Mn4FePtNi4 (P4mm) by AM05 → DOS near EF (about ±0.2 eV) 0.778 states/eV per atom, spin polarization ratio near the Fermi energy -46.21 %, largest on-site spin moment 3.475 μ_B
orthorhombic Ni2MnHf2 (Immm, No. 71) by r2SCAN → DOS near EF (about ±0.2 eV) 0.851 states/eV per atom, spin polarization ratio near the Fermi energy -9.84 %, largest on-site spin moment 3.544 μ_B
NbPt7 (Fm-3m) by LDA → DOS near EF (about ±0.2 eV) 0.998 states/eV per atom
cubic GaNiW6 (Pm-3, No. 200), +2.4% biaxial strain in the (110) plane by HSE06 → DOS near EF (about ±0.2 eV) 0.326 states/eV per atom
orthorhombic MoAlN2 (Pmma, No. 51) by LDA → DOS near EF (about ±0.2 eV) 0.383 states/eV per atom
tetragonal Al2NiRh4Cr (P4/mmm, No. 123), on the lattice of CrRh4NiGa2 by PBEsol (remark: doubtful) → DOS near EF (about ±0.2 eV) 1.313 states/eV per atom, spin polarization ratio near the Fermi energy 17.56 %
monoclinic CoZrTiSi2 (C2/m, No. 12) by MS-PBEl → DOS near EF (about ±0.2 eV) 0.701 states/eV per atom
tetragonal ScLaSi (I4/mmm, No. 139) by PBEsol → DOS near EF (about ±0.2 eV) 1.245 states/eV per atom
Au2Cu3 (R-3m), on the lattice of Au2Ag3 by SOGGA11 → DOS near EF (about ±0.2 eV) 0.336 states/eV per atom
orthorhombic PdNb8 (Fmmm, No. 69) by SCAN+rVV10 → DOS near EF (about ±0.2 eV) 0.882 states/eV per atom
cubic Cd3SbI3 (Pm-3m, No. 221) by sX-LDA → DOS near EF (about ±0.2 eV) 0.194 states/eV per atom
cubic CoFeTiGe (F-43m, No. 216) by WC → DOS near EF (about ±0.2 eV) 0.526 states/eV per atom, mean carrier speed at the Fermi energy 2.140 10⁵ m/s, spin polarization ratio near the Fermi energy 97.23 %, largest on-site spin moment 0.636 μ_B
tetragonal Cu3Au5 (I4mm, No. 107) by SCAN+rVV10 → DOS near EF (about ±0.2 eV) 0.268 states/eV per atom
trigonal TiHfBr6 (P-31m, No. 162), +4.5% biaxial strain in the (11-20) plane, other dimensions held by r2SCAN+D3(BJ) (remark: doubtful: the run may have ended in a false, metastable or unconverged electronic or spin state) → DOS near EF (about ±0.2 eV) 0.746 states/eV per atom, spin polarization ratio near the Fermi energy 76.57 %, largest on-site spin moment 1.046 μ_B, elastic strain energy 11.63 meV/atom, direction-averaged in-plane stress σip (positive for tension) 1.336 GPa
hexagonal ScZrC4 (P6/mmm, No. 191) by r2SCAN → DOS near EF (about ±0.2 eV) 0.250 states/eV per atom
tetragonal CoRu3MoTi3 (P4mm, No. 99), +3% biaxial strain in the (100) plane by HSEsol → DOS near EF (about ±0.2 eV) 0.281 states/eV per atom, spin polarization ratio near the Fermi energy 13.05 %, largest on-site spin moment 2.000 μ_B
monoclinic W2Zr2N3 (C2/m, No. 12) by HSE06 → DOS near EF (about ±0.2 eV) 0.188 states/eV per atom
tetragonal AgCu5P (P4/mmm, No. 123) by LDA → DOS near EF (about ±0.2 eV) 0.322 states/eV per atom
tetragonal Pt6MnCr (P4/mmm, No. 123), -2% biaxial strain in the (110) plane by PBEsol → DOS near EF (about ±0.2 eV) 1.063 states/eV per atom, spin polarization ratio near the Fermi energy 50.42 %, largest on-site spin moment 3.673 μ_B, direction-averaged in-plane stress σip (positive for tension) -8.306 GPa
hexagonal Rh3Ta (P63/mmc, No. 194) by r2SCAN → DOS near EF (about ±0.2 eV) 0.644 states/eV per atom, Voigt–Reuss–Hill shear modulus 142.7 GPa, Hill-averaged Young's modulus 366.9 GPa, elastic stiffness constant C11 486.3 GPa, elastic stiffness constant C12 181.3 GPa, elastic stiffness constant C13 174.8 GPa
CuBi (Pmma), -2% biaxial strain in the (001) plane by LDA (remark: doubtful) → DOS near EF (about ±0.2 eV) 0.317 states/eV per atom
CoCu2 (P-3m1), -1.5% biaxial strain in the (0001) plane by LDA → DOS near EF (about ±0.2 eV) 0.815 states/eV per atom, mean carrier speed at the Fermi energy 3.724 10⁵ m/s, spin polarization ratio near the Fermi energy -49.82 %, largest on-site spin moment 1.372 μ_B, MAE (positive for easy axis) 0.017 meV/atom, K_MCA (> 0 for an easy axis) 0.255 MJ/m³
orthorhombic Ni3PdPtFe5 (Amm2, No. 38) by HSE06 → DOS near EF (about ±0.2 eV) 0.356 states/eV per atom, spin polarization ratio near the Fermi energy -43.01 %, largest on-site spin moment 3.362 μ_B
orthorhombic PtNi5Fe (Imm2, No. 44) by MS-PBEl → DOS near EF (about ±0.2 eV) 0.791 states/eV per atom, spin polarization ratio near the Fermi energy -55.73 %, largest on-site spin moment 2.962 μ_B